First-principles data

evGW0 from r2SCAN run on rutile tin dioxide in P4_2/mnm, no. 136 finished: least direct gap by evGW0 = 3.53 eV [expt.: band gap 3.47 eV (298 K)]
PBEsol+U run on Magnéli phase V5O9 finished: electronic permittivity = 16.29, lowest optical vibration = -29 cm⁻¹, highest vibration at Γ, with the longitudinal shift = 729 cm⁻¹
r2SCAN run on LiZnAsO4 in Imma, no. 74 finished: density = 4.87 g/cm³, energy above competing phases = 127 meV/atom, cohesive energy = 4.11 eV/atom
phonons at Γ and the response to a field (r2SCAN) run on Cu2SiSe2S in Cmc2_1, no. 36 finished: static permittivity, as AMSET was given it = 11.0, polar phonon's effective energy = 38 meV